amorphous 2:3:1 indium-gallium-zinc oxide, O atom (bonded to 1 In, 1 Ga and 1 Zn at 1.89 to 2.07 Å), defect-free, quenched sample 5 / DFT-r2SCAN (remark: such values missed their lab check; a learned potential made the glass) / ¹⁷O quadrupole coupling constant (C_Q) 4.84 MHz / electric field gradient asymmetry parameter 0.16
CHCHCHCHCCH* + O* → CHCCHCHCCH* + OH* step on the (110) surface of W / rev-vdW-DF2 (remark: not checked against measurements) / energy change of the surface reaction, each species adsorbed on its own 0.19 eV
bare (100)-oriented copper surface, ordered monolayer of the alcohol C18H38O (R-OH → RO* + ½ H2, R = octadecyl), 5.26 molecules per nm², 2 per cell / BEEF-vdW on rev-vdW-DF2 geometries (remark: not checked against measurements) / energy change per molecule on reaction of the gas with the uncoated surface (negative if energy is released) -1.15 eV / work function Φ of the uncoated substrate 4.74 eV
hydroxylated m-HfO2(-111) with 2.3 terminal and 2.3 bridging OH groups per nm², loss peak (mostly the O-H stretch of OH bonded to Hf) in the infrared difference spectrum (after less before, reacting groups only, field normal to the surface, 20 cm-1 line width) of the step O-H* + SiCl4 → O-SiCl3* + HCl, 1.3 nm² cell / r2SCAN+rVV10 (remark: not checked against measurements; the product may have lower forms) / magnitude of the negative IR difference peak per cell, as the intensity of one line of equal height 13 km/mol
hafnium(IV) carbide (space group Fm-3m), Co substitutional on C (Co(C)) / optB86b-vdW on r2SCAN geometries (remark: not checked against measurements) / solution energy of Co relative to bulk Co and diamond 4.80 eV
Cl_i in a-In-Ga-Zn-O (In:Ga:Zn = 4:2:3) / DD-PBE0 (remark: a learned potential made the glass; not checked against measurements; a lower hop is often missed; one hop doesn't show how mobile it is) / spread (standard deviation) across sites of the lowest one-hop diffusion barrier of Cl, charge -1 0.31 eV
magnesium monoxide, B–B defect pair (B(Mg)–B(Mg)), charge -1, spin 1/2, about C2v symmetry, nucleus: Mg with 6 O at 2.05 to 2.20 Å, 2.7 Å from the atom with the most spin, mean of 4 alike / DD-PBE0 on HSE06 geometries (remark: the isotropic part lacks core polarization) / A_iso(²⁵Mg) 0.99 MHz / ²⁵Mg axial hyperfine parameter b (A∥ = a + 2b) -0.12 MHz
the reaction Ru(tmm)(CO)3* → Ru(tmm)(CO)2* + CO* on Ru(10-15) precovered with 8.9 NH per nm², 1.69 nm² cell, tmm: trimethylenemethane / RPBE//rev-vdW-DF2 / energy of the activated complex relative to the reactant in the gas phase 1.53 eV
amorphous 1:3:6 indium-gallium-zinc oxide, Ga atom (with a share of the trapped electrons; neighbours O at 1.94, 1.94 and 2.08 Å; nearest metal Ga at 2.37 Å; 0.96 Å from the defect) at an O vacancy (charge 0; the missing O was bonded to 2 Ga and 1 Zn; nearest metals Ga at 1.0 Å, Ga at 2.0 Å, Zn at 2.4 Å, Zn at 3.1 Å and Zn at 3.6 Å) / HSE06 ΔSCF on r2SCAN geometries (remark: not checked against measurements; a learned potential made the glass) / Ga 2p BE shift vs. mean Ga BE of the defect-free film 0.07 eV
surface reaction between Al(CH3)2* and RhCl(CO)2* giving Al(CH3)2Cl* and Rh(CO)2* on rhodium (100) / rev-vdW-DF2 (remark: this method puts whole depositions too far uphill) / energy change of the surface reaction, each species adsorbed on its own -0.26 eV
amorphous In-Ga-Zn oxide (In:Ga:Zn = 10:1:1), In atom (bonded to 5 O; 3.45 Å from the defect) at interstitial H (charge -1; as a hydroxyl; nearest metals In at 2.6 Å, In at 2.6 Å, In at 2.7 Å, In at 2.8 Å and In at 3.1 Å) / DFT-r2SCAN (remark: not checked against measurements; a learned potential made the glass; it may ionize in a larger cell; metals trap two of the electrons, and in HSE06 such forms are almost never as stable as charge +1; without the cell's charged background, about 0.2 eV higher per unit of positive charge; with the core hole its sign may differ) / initial-state contribution to the In 1s binding energy shift from the average over In atoms in the defect-free film 0.40 eV / defect-induced initial-state shift in the In 1s binding energy of the same atom 0.16 eV
bare rutile TiO2(110), reaction H2 → H* + H* (dissociative adsorption), 1.15 nm² cell / r2SCAN+rVV10 (remark: sensitive to the slab's thickness) / zero-point correction to Ea from the adsorbed state -0.02 eV / ΔZPE of the transition state relative to the separated reactants 0.09 eV / ZPE(adsorbed state before reaction) − ZPE(separated reactants) 0.11 eV